First-principles data

PBEsol run on AgTaO₃ (space group Cmcm, no. 63) finished: density = 6.624 g/cm³, mean distance to the nearest neighbour = 1.957 Å, lattice constant a = 7.283 Å, lattice constant b = 8.283 Å, lattice constant c = 5.599 Å, mean distance from the Ag site to its 4 nearest neighbours = 2.306 Å [expt.: AgTaO3 (perovskite type): density = 9.244 g/cm³ (X-ray cell volume)]
PBE+D3(BJ) run on W4S3Se5 (space group P3m1) finished: density = 9.001 g/cm³, mean distance to the nearest neighbour = 2.472 Å, lattice constant a = 3.230 Å, lattice constant c = 25.05 Å, mean distance from the W site to its 6 nearest neighbours = 2.487 Å